{"formula": "OH-functionalized amorphous SiO2 at 4.1 OH/nm²", "case": "etch step (*O)3Si(OH) + H2O(g) → (*O)2Si(OH)2 + *OH (H2O breaking the Si-O back bond, with a neighbouring group of the surface as the proton's relay), Si site with initial Si-O bond lengths of 1.59, 1.62, 1.64 and 1.65 Å, cleavage of the 1.65 Å bond, 1.45 nm² surface cell", "xc": "HSE06-D3(BJ)//r2SCAN+rVV10 with a ωB97M-V cluster correction", "remark": "not checked against measurements; one patch of a glass that a learned potential made; one site of one small amorphous model; the surface is metastable, as it has a lower form", "reactant adsorption energy (negative if bound) [eV]": -0.64, "relative energy of the product (separated reactants = 0) [eV]": -0.70}
{"formula": "Janus H-WSTe monolayer (Te-W-S, S facing up) on a single WSe2 layer in AbA CaC registry", "case": "anion positions in capital letters, lowest plane first, strained to remove the lattice mismatch", "xc": "rev-vdW-DF2", "remark": "not checked against measurements", "Δφ (electrostatic potential in vacuum, above minus below) [mV]": -1260.8, "interlayer shear mode of rigid layers [cm-1]": 15.3, "interlayer breathing frequency ω_LB in the rigid-layer model [cm-1]": 25.1}
{"formula": "InGaZnO4 in the amorphous phase", "case": "O atom (bonded to 1 In, 1 Ga and 1 Zn; 3.24 Å from the defect) at an O vacancy (charge +2; the missing O was bonded to 1 In and 2 Zn; nearest metals In at 2.2 Å, Zn at 2.4 Å, Zn at 2.5 Å, Ga at 2.7 Å and Ga at 2.8 Å)", "xc": "LAK on r2SCAN geometries", "remark": "such values missed their lab check; a learned potential made the glass", "NQCC C_Q for ¹⁷O [MHz]": 4.54}
{"formula": "monoclinic (P21/c) Hf0.5Zr0.5O2", "case": "clamped to the polar phase's (101) plane at +3% biaxial strain, in its own lowest orientation, one quasi-random Hf16Zr16O64 cell", "xc": "DFT (LDA)", "remark": "not checked against measurements", "min(a_pc, b_pc, c_pc) [Å]": 4.966, "pseudocubic lattice parameter b_pc, with a_pc ≤ b_pc ≤ c_pc [Å]": 5.074, "longest edge of the pseudocubic cell [Å]": 5.147}
{"formula": "reaction RuCp2* → Ru(cyclo[CCHCHCHCH])(Cp)* + H* on Ru(0001) precovered with 3.8 NH per nm²", "case": "surface cell area 1.59 nm²", "xc": "rev-vdW-DF2", "remark": "this method missed its lab check on clean surfaces' barriers", "forward activation barrier from the adsorbed reactant [eV]": 0.40}
{"formula": "β-Si3N4(0001) with 6.0 OH and 6.0 NH per nm²", "case": "tricarbonyl(trimethylenemethane)ruthenium adsorbed on a full inhibitor layer of bis(dimethylamino)dimethylsilane (bound by SiMe2(NMe2)2 + H* → SiC4H12N* + C2H7N; 2.0 per nm²), less one molecule per cell,, 1.50 nm² cell", "xc": "r2SCAN+rVV10", "remark": "not checked against measurements; the slab has a lower form", "molecular adsorption energy (negative if bound) [eV]": -0.70}
{"formula": "dissociative ionization of gaseous GeF4(NH3) to GeF4⁺ + NH3 + 2e⁻ by electron impact", "xc": "ωB97M-V//ωB97X-D3(BJ)", "remark": "not checked against measurements", "thermodynamic threshold (T = 0 K) [eV]": 15.41}
{"formula": "(0001)-oriented α-Al2O3 with a hydroxylated surface containing 15.3 bridged OH groups/nm²", "case": "etch step *Al + *OH + HCl(g) + H2O(g) → *Al-Cl + H2O(g) + H2O(g) (HCl turning OH into H2O, with H2O as the proton's relay), 1.37 nm² surface cell", "xc": "r2SCAN+rVV10", "remark": "the saddle covers only a later part of the step; the saddle may be that of another motion", "vibrational zero-point correction to ΔE‡, relative to the first structure on the path [eV]": -0.04, "zero-point energy correction to the transition-state energy, relative to the separated reactants [eV]": 0.16}
{"formula": "c-boron phosphide", "case": "Co replacing B", "xc": "DFT-HSE06", "remark": "this method missed its lab check on levels", "ZPL (h⁺ capture at q = -1) [eV]": 1.06, "Franck–Condon shift for hole capture at charge -1 [eV]": 0.12, "mean energy of the phonons coupled to hole capture by a centre of charge -1 [meV]": 78, "lower limit on the Huang–Rhys factor for hole capture by a center of charge -1": 1.6, "crossing-point barrier for nonradiative multiphonon hole capture by the center in charge state -1 [eV]": 1.79, "peak emission energy E_em for hole capture at charge -1 (if radiative) [eV]": 0.93}
{"formula": "Cl_O in amorphous Ga-Zn oxide (Ga:Zn = 1:2)", "case": "O site, original bond lengths 1.92 Å (Ga) and 1.96, 1.99, 2.09 Å (Zn)", "xc": "DFT-HSE06", "remark": "a learned potential made the glass; not checked against measurements; one site in one model; includes a lasting rearrangement of the glass", "E_c − ε(+/-) [eV]": -0.52}
{"formula": "the gas-phase ligand exchange RuF5 + AlH3 → RuHF4 + AlH2F", "xc": "ωB97X-D3(BJ)", "R_Ru–F (reacting bond in reactant 1) [Å]": 1.83, "Mayer bond order in reactant 1 of the Ru–F bond involved in the reaction": 0.89, "net charge on the Ru atom in reactant 1 by Hirshfeld partitioning [e]": 1.02, "internuclear distance of the reacting Al–H bond in the second reactant [Å]": 1.59, "Mayer's bond order for the reacting aluminum-hydrogen bond in the second-listed reactant": 0.95, "Hirshfeld charge at the Al center of the second reactant [e]": 0.49}
{"formula": "atomic fluorine adsorbed as a layer on Co(0001)", "case": "surface cell area 0.85 nm²", "xc": "optB88-vdW//rev-vdW-DF2", "remark": "not checked against measurements; at best metastable in rev-vdW-DF2; may be far too high, as forms that rebuild the surface were set aside", "average formation energy per adsorbate at a coverage of 21.2 nm⁻², relative to gas-phase F2 [eV]": -1.69}
{"formula": "CrB-type yttrium monosilicide", "sg": "Cmcm", "xc": "RPBE", "remark": "not checked against measurements", "product of bulk resistivity and electron mean free path for current along a, with constant mean free path [×10⁻¹⁶ Ω m²]": 57.0, "ρ₀λ product along b (constant mean free path approximation) [×10⁻¹⁶ Ω m²]": 33.3, "(ρ₀λ)_c, constant mean free path [×10⁻¹⁶ Ω m²]": 8.26, "ρλ averaged over directions at constant λ [×10⁻¹⁶ Ω m²]": 17.8}
{"formula": "rhodium aluminide", "sg": "Pm-3m", "case": "randomly placed Al atoms on Rh sites, 12% of Rh sites, equivalent to 6.1 per 100 total lattice sites", "xc": "DFT-PBEsol", "typical nearest-neighbor distance d(Rh–Rh) [Å]": 2.97, "typical shortest Rh–Al distance for each Rh atom [Å]": 2.54, "typical nearest-neighbor distance d(Al–Al) [Å]": 2.68}
{"formula": "amorphous In-Zn oxide (In:Zn = 5:1)", "case": "O atom (bonded to 4 In at 2.10 to 2.38 Å), defect-free, quenched sample 1", "xc": "r2SCAN with semicore states", "remark": "such values missed their lab check; a learned potential made the glass", "NQCC C_Q for ¹⁷O [MHz]": 2.10}
{"formula": "(001)-(2×1) surface of Si, clean away from the reaction site", "case": "reaction AlCl2* → AlCl* + Cl* (decomposition of an adsorbed fragment; the group's Cl moves to a surface Si atom that is two bonds from its site, and its Al atom bonds to a surface Si atom that is three or more bonds from its site) at the two atoms of one dimer (Si-AlCl2 and Si-Cl), 2.36 nm² surface cell", "xc": "r2SCAN+rVV10", "remark": "the initial surface has a lower form; the surface rearranged as it relaxed", "zero-point correction to ΔE_rxn [eV]": 0.02}